Calculated properties

Within ωB97M-V//ωB97X-D3(BJ), gaseous IrBr(CO)3 (name: bromotricarbonyliridium) is found to have an Ir 5d AO contribution to the ionized MO (vertical ionization) of 80 %, an Ir 6s AO contribution to the ionized MO (vertical ionization) of 17 % and a hole-orbital RMS radius (vertical ionisation) of 1.2 Å.

gaseous IrCp(CO)(NMe3) (name: carbonyl(cyclopentadienyl)(trimethylamine)iridium) was studied in ωB97M-V//ωB97X-D3(BJ), where its Ir 5d AO contribution to the ionized MO (vertical ionization) equals 48 %, its C 2p AO contribution to the ionized MO (vertical ionization) equals 41 %, its O 2p AO contribution to the ionized MO (vertical ionization) equals 6 % and its hole-orbital RMS radius (vertical ionisation) equals 1.9 Å.